At the ωB97M-V/C-PCM//B3LYP-D4 level, the wet-etch step in which aqueous HF2⁻ cleaves GeF3-H at the Ge-H bond (3 additional explicit H₂O, etchant at 1 mol L⁻¹, associative reaction path) (remark: this method missed its lab check; the change with temperature is unreliable; ωB97M-V's barriers for Ge and SiGe are far above those from measured etch rates) shows a common logarithm of the transition-state theory (TST) rate per bond per second in 1 molar etchant at 80 °C of 5.2.
At the RPBE level, the Σ53 (720)[001] symmetric tilt grain boundary in fcc Ir (remark: the same calculation in r2SCAN missed its lab check) shows a grain boundary energy of 1.816 J m⁻².
According to transition-state theory on r²SCAN+rVV10, the reaction [C2H3O2]* + Ta(NMe2)5 → NMe2* + [C2H3O2]Ta(NMe2)4 (Ta(NMe2)5 = pentakis(dimethylamido)tantalum) at a full inhibitor layer of acetic acid (bound by AcOH + OH* → C2H3O2* + H2O; 0.7 per nm²) on methylated a-SiO2 representing SiOCH, with surface densities of 2.8 nm⁻² for Si-CH3 and 1.4 nm⁻² for OH (at a gas pressure of 10 Pa, in a 1.45 nm² simulation cell) (remark: not checked against measurements; one patch of a glass that a learned potential made; the slab may have a lower form; with estimated vibrations) has a common logarithm of the net per-site reaction rate in s⁻¹ at 150 °C, competition from other reactions ignored of -19.7, a common logarithm of the net per-site reaction rate in s⁻¹ at 250 °C, competition from other reactions ignored of -16.3 and a common logarithm of the net per-site reaction rate in s⁻¹ at 350 °C, competition from other reactions ignored of -14.0.
According to r²SCAN-D4/SMD//B3LYP-D4 with 12 explicit outer waters, the aqueous equilibrium [BF3(OH)]⁻ + HF ⇌ [BF4]⁻ + H2O (remark: not checked against measurements, and ωB97M-V/SMD's mean absolute error on binding constants is 1.8 log units) has a log K at 25 °C of 1.8.
At the r²SCAN+rVV10 level, a parallel bilayer of H-MoTe2 in AbA AbA stacking (biaxial strain ε = -4%, site order: bottom to top, uppercase = anion) (remark: not checked against measurements) shows a ΔE_tot w.r.t. AbA BcB stacking of 70.34 meV per unit cell and an interlayer separation measured between the facing planes of atoms of 4.264 Å.
At the ωB97X-D3(BJ) level, gaseous Ga(O)Me (name: methyloxogallium) shows a zero-point vibrational energy (ZPVE) of 1.059 eV, a lowest harmonic vibrational wavenumber of 169 cm-1 and a highest vibrational frequency in the harmonic approximation of 3173 cm-1.
According to r2SCAN, an O atom (of a hydroxyl; neighbours Zn at 2.00 Å (which has 4 O), In at 2.33 Å (5 O), In at 2.48 Å (4 O); H at 0.971 Å; 0.97 Å from the defect) at interstitial H (charge -1; as a hydroxyl; nearest metals Zn at 2.5 Å, In at 2.8 Å, Ga at 2.9 Å, In at 2.9 Å and Ga at 3.5 Å) in amorphous InGaZnO4 of low density (4.75 g/cm³) (remark: such values missed their lab check; a learned potential made the glass; it may ionize in a larger cell; metals trap two of the electrons, and in HSE06 such forms are almost never as stable as charge +1; includes a lasting rearrangement of the glass) has a ¹⁷O quadrupolar coupling constant C_Q of -6.36 MHz and an EFG asymmetry parameter η of 0.27.
According to scalar-relativistic LDA, an isolated pair of neutral P and V atoms (lowest electronic state found, relative to the separate atoms) (remark: not checked against measurements) has a pair potential V(r) at r = 1 Å of 62.38 eV, a pair potential V(r) at r = 1.1 Å of 37.47 eV, a pair potential V(r) at r = 1.2 Å of 22.86 eV, a pair potential V(r) at r = 1.3 Å of 13.49 eV, a pair potential V(r) at r = 1.4 Å of 7.251 eV and a pair potential V(r) at r = 1.5 Å of 2.631 eV.